Calculations on a Mg–O defect pair (MgGa–OAs) in ZB gallium(III) arsenide (Cs-symmetric defect, net charge -2) with HSE06 at r2SCAN's lattice yield an average O–Ga bond length (2 bonds of the defect O, 64-site supercell, single k-point) of 1.908 Å and a Mg-O bond distance at the defect in the 64-site cell with one k-point of 2.010 Å.